formula & symmetry & theory & remark & ΔE_f [eV atom⁻¹] \\
\hline
InB4N5 & I-4 & RPA@r2SCAN & doubtful: it includes the strain energy of another functional's geometry & -0.66 \\
SnZnSSe & R3m & PBEsol & - & -0.40 \\